Calculated properties

gas-phase ion-pair formation e⁻ + InCl2(OPh) → InCl(OPh)⁺ (rearranged) + Cl⁻ + e⁻ by PBE0-D3(BJ)//ωB97X-D3(BJ) (remark: not checked against measurements) -> thermodynamic threshold (T = 0 K) 7.51 eV
reaction Rh(SiH3)(CO)3(g) + e⁻ → Rh(CO)3(g) + SiH3⁺(g) + 2e⁻ by B2GP-PLYP-D3(BJ)//ωB97X-D3(BJ) (remark: not checked against measurements) -> thermodynamic threshold (T = 0 K) 10.97 eV
the gas-phase ion-pair formation e⁻ + C4F10 → n-C3F7⁻ + CF3⁺ + e⁻, parent molecule: decafluorobutane by B2GP-PLYP-D3(BJ)//ωB97X-D3(BJ) (remark: not checked against measurements) -> thermodynamic threshold (T = 0 K) 10.89 eV
gas-phase ion-pair formation e⁻ + WOF4(NHMe2) → WOF4⁻ + HNMe2⁺ + e⁻ by r²SCAN-D4//ωB97X-D3(BJ) (remark: not checked against measurements) -> thermodynamic threshold (T = 0 K) 7.09 eV
gas-phase electron-impact dissociative ionization CHClBr + e⁻ → H⁺ + CClBr + 2e⁻ by r²SCAN-D4//ωB97X-D3(BJ) (remark: not checked against measurements) -> thermodynamic threshold (T = 0 K) 17.39 eV
F-atom loss on electron ionization of gaseous GeF4(OH2) (products: GeF3(OH2)⁺ + F + 2 e⁻) by r²SCAN-D4//ωB97X-D3(BJ) (remark: not checked against measurements) -> thermodynamic threshold (T = 0 K) 12.95 eV
gas-phase dissociative ionization e⁻ + HNsBu2 → CH3CH2CHNHCH(CH3)CH2CH3 + CH3⁺ + 2 e⁻, parent molecule: di-sec-butylamine by PBE0-D3(BJ)//ωB97X-D3(BJ) -> thermodynamic threshold (T = 0 K) 13.25 eV
electron-induced dipolar dissociation of gaseous HfF2(NH2) into F⁻ and HfF(NH2)⁺ by B2GP-PLYP-D3(BJ)//ωB97X-D3(BJ) (remark: not checked against measurements) -> thermodynamic threshold (T = 0 K) 10.27 eV
gas-phase ion-pair formation e⁻ + SnHMe3 → SnMe3⁺ + H⁻ + e⁻ by ωB97M-V//ωB97X-D3(BJ) (remark: not checked against measurements) -> thermodynamic threshold (T = 0 K) 8.79 eV
reaction IrCl(NH2)(g) + e⁻ → IrCl⁻(g) + NH2(g) by ωB97M-V//ωB97X-D3(BJ) (remark: not checked against measurements; a ground state's spin is unsure) -> thermodynamic threshold (T = 0 K) 1.61 eV
electron-induced ion-pair dissociation of gaseous SnCl3(NSi2H6) into the SnCl3⁻ anion and a rearranged NSi2H6⁺ cation by PBE0-D3(BJ)//ωB97X-D3(BJ) (remark: not checked against measurements) -> thermodynamic threshold (T = 0 K) 5.04 eV
reaction Ni(CO)2(PF3)(g) + e⁻ → Ni(CO)2⁻(g) + PF3(g) by B2GP-PLYP-D3(BJ)//ωB97X-D3(BJ) (remark: not checked against measurements; the double hybrid and the other functionals disagree; spin-contaminated) -> thermodynamic threshold (T = 0 K) 2.84 eV
gas-phase dissociative electron attachment e⁻ + Ga(NEtMe)3 → Ga(NEtMe)2⁻ + NEtMe by ωB97M-V//ωB97X-D3(BJ) (remark: not checked against measurements) -> thermodynamic threshold (T = 0 K) 1.43 eV
the gas-phase dissociative ionization e⁻ + 1-C4H8 → allyl + CH3⁺ + 2 e⁻, parent molecule: 1-butene, allyl: allyl radical by PBE0-D3(BJ)//ωB97X-D3(BJ) -> thermodynamic threshold (T = 0 K) 13.04 eV
gas-phase dissociative electron attachment e⁻ + SiH(OEt)2 → SiH(OEt)⁻ + OEt by B2GP-PLYP-D3(BJ)//ωB97X-D3(BJ) (remark: not checked against measurements; a structure keeps a stray imaginary mode) -> thermodynamic threshold (T = 0 K) 3.06 eV
gas-phase Fe(CO)4⁺ production via e⁻ + Fe(CO)4(OH2) → Fe(CO)4⁺ + H2O + 2e⁻ by B2GP-PLYP-D3(BJ)//ωB97X-D3(BJ) (remark: not checked against measurements; the double hybrid and the other functionals disagree; a ground state's spin is unsure) -> thermodynamic threshold (T = 0 K) 9.09 eV
electron-induced dipolar dissociation of gaseous CHI2 into I⁻ and CHI⁺ by B2GP-PLYP-D3(BJ)//ωB97X-D3(BJ) (remark: not checked against measurements) -> thermodynamic threshold (T = 0 K) 8.10 eV
F-atom loss on electron ionization of gaseous TiF(NH2) (products: Ti(NH2)⁺ + F + 2 e⁻) by CCSD(T)//ωB97X-D3(BJ) (remark: not checked against measurements) -> thermodynamic threshold (T = 0 K) 12.93 eV
gas-phase ion-pair formation e⁻ + Ni(MeCp)(OH) → Ni(OH)⁺ + MeCp⁻ + e⁻ by ωB97M-V//ωB97X-D3(BJ) (remark: not checked against measurements) -> thermodynamic threshold (T = 0 K) 10.13 eV
electron-induced dipolar dissociation of gaseous NbOBr into O⁻ and NbBr⁺ by CCSD(T)//ωB97X-D3(BJ) (remark: not checked against measurements; some of this molecule's thresholds have a large triples correction) -> thermodynamic threshold (T = 0 K) 13.36 eV
the gas-phase dissociative ionization e⁻ + TeCl(SMe) → Te(SMe) + Cl⁺ + 2 e⁻ by B2GP-PLYP-D3(BJ)//ωB97X-D3(BJ) (remark: not checked against measurements) -> thermodynamic threshold (T = 0 K) 15.43 eV
gas-phase dissociative ionization e⁻ + CuCp2 → CuCp + Cp⁺ + 2 e⁻ by PBE0-D3(BJ)//ωB97X-D3(BJ) (remark: not checked against measurements) -> thermodynamic threshold (T = 0 K) 10.33 eV
gas-phase electron-impact dissociative ionization IrHF3 + e⁻ → H⁺ + IrF3 + 2e⁻ by ωB97M-V//ωB97X-D3(BJ) (remark: not checked against measurements) -> thermodynamic threshold (T = 0 K) 15.91 eV
gas-phase electron-impact dissociative ionization YCl3(C2H4) + e⁻ → Cl⁺ + YCl2(C2H4) + 2e⁻ by CCSD(T)//ωB97X-D3(BJ) (remark: not checked against measurements) -> thermodynamic threshold (T = 0 K) 17.81 eV
electron-impact dissociative attachment of SiHFCl gas forming SiHF and Cl⁻ by PBE0-D3(BJ)//ωB97X-D3(BJ) (remark: not checked against measurements) -> thermodynamic threshold (T = 0 K) 0.05 eV
the gas-phase dissociative ionization e⁻ + B(tBu)Cl2 → BCl2⁺ + tBu + 2 e⁻ by r²SCAN-D4//ωB97X-D3(BJ) (remark: not checked against measurements) -> thermodynamic threshold (T = 0 K) 11.14 eV
gas-phase dissociative ionization e⁻ + Mo(vinyl)F5 → Mo(vinyl)F4⁺ + F + 2 e⁻ by ωB97M-V//ωB97X-D3(BJ) (remark: not checked against measurements) -> thermodynamic threshold (T = 0 K) 12.23 eV
gas-phase dissociative ionization e⁻ + PCl2(OEt) → PCl(OEt) + Cl⁺ + 2 e⁻ by r²SCAN-D4//ωB97X-D3(BJ) (remark: not checked against measurements) -> thermodynamic threshold (T = 0 K) 16.57 eV
gas-phase electron-impact dissociative ionization IrO2F2 + e⁻ → F⁺ + IrO2F + 2e⁻ by PBE0-D3(BJ)//ωB97X-D3(BJ) (remark: not checked against measurements) -> thermodynamic threshold (T = 0 K) 19.63 eV
gas-phase dissociative electron attachment e⁻ + MoO(NMe2) → Mo(NMe2)⁻ + O by ωB97M-V//ωB97X-D3(BJ) (remark: not checked against measurements) -> thermodynamic threshold (T = 0 K) 5.89 eV
the gas-phase ion-pair formation e⁻ + IrCp(C2Me2)(CO) → IrCp(C2Me2)⁻ + CO⁺ + e⁻, C2Me2: 2-butyne by r²SCAN-D4//ωB97X-D3(BJ) (remark: not checked against measurements) -> thermodynamic threshold (T = 0 K) 15.24 eV
gas-phase electron-impact dissociative ionization WH2Cl + e⁻ → Cl⁺ + WH2 + 2e⁻ by B2GP-PLYP-D3(BJ)//ωB97X-D3(BJ) (remark: not checked against measurements) -> thermodynamic threshold (T = 0 K) 17.41 eV